HSE06-D3//r2SCAN+rVV10 predicts that HCl adsorbed at the bare (110) facet of In0.5Ga0.5As (coverage 0.69 per nm², reacted: split into Cl (on In) and H (on As), 1 Cl-H bond opened) (remark: the same calculation in r2SCAN+rVV10 missed its lab check; the alloy is an ordered stand-in; other products may be lower) has a reactive adsorption energy from the gas (negative if exothermic) of -1.16 eV.

r2SCAN+rVV10 gives HfO2, tetragonal, S.G. P42/nmc, cation sites 6.25% La and 6.25% Nb (relaxed lattice parameters and positions (zero stress), one Hf28La2Nb2O64 SQS, no configurational averaging) (remark: the tetragonal cell is distorted, and is tetragonal only on average) an effective coordination number of La of 7.7, a mean bond length of La of 2.412 Å, an effective coordination number of Hf of 6.6, a mean bond length of Hf of 2.137 Å, an effective coordination number of Nb of 4.4 and a mean bond length of Nb of 1.922 Å.

r2SCAN gives the 12 O atoms (those within 4 Å of the defect) at an O vacancy (charge +2; the missing O was bonded to 2 In and 2 Zn; nearest metals In at 2.2 Å, In at 2.4 Å, Zn at 2.7 Å, Zn at 2.9 Å and Zn at 3.1 Å) in a-InGaZnO4 (cooling rate 270 K/ps) (remark: not checked against measurements; a learned potential made the glass; without the cell's charged background, about 0.2 eV higher per unit of positive charge) a mean initial-state O 1s binding-energy shift (relative to the same atoms without the defect) of 0.26 eV.

HSE06 ΔSCF on r2SCAN geometries gives an O atom (neighbours Ga at 1.84 Å (which has 4 O), Ga at 1.86 Å (4 O), In at 2.17 Å (5 O)) in indium gallium oxide (amorphous, 1 In per 1 Ga) (non-defective cell, melt-quench realization 3) (remark: not checked against measurements; a learned potential made the glass) a core-level O 1s binding-energy shift (relative to its element's mean in the defect-free film) of 0.17 eV.

PBEsol gives randomly placed Sc vacancies in ScSi in Cmcm (6.2 per 100 lattice sites, or 12% of the Sc sites) a density of states at the Fermi level of 0.53 states/(eV atom).

rev-vdW-DF2//r2SCAN+rVV10 predicts that Si(110) with one H on every top Si atom after H→Br exchange of 0.8 per nm² (lateral cell area of 1.25 nm²) (remark: r2SCAN+rVV10 missed its lab check on level shifts) has a shift of the vacuum level from the unmodified surface (against the potential deep in the slab) of 0.17 eV.

r2SCAN+rVV10 predicts that a freestanding Hf0.5Zr0.5O2 membrane with (001) faces and 6 cation layers, derived from the tetragonal P42/nmc polymorph (indexed with a = 3.6 Å, b = 3.6 Å, c = 5.2 Å, alternating Hf/Zr layers, coverage of 3 H2O per 26 Å² surface cell on each side) (remark: not checked against measurements; the film left that phase as it relaxed, and what it became depends on the search) has a spacing between cation layers 1 and 2 (counted from the surface, mean of both faces) of 2.628 Å, a spacing between cation layers 2 and 3 (counted from the surface, mean of both faces) of 2.621 Å and a spacing between cation layers 3 and 4 (counted from the surface, mean of both faces) of 2.606 Å.

r2SCAN+rVV10//rev-vdW-DF2 predicts that splitting of CH3NH* into CH3* + NH* on the mixed aluminum/rhodium-terminated RhAl(110) surface (remark: the same calculation in rev-vdW-DF2 missed its lab check) has an activation barrier from the adsorbed reactant of 1.71 eV.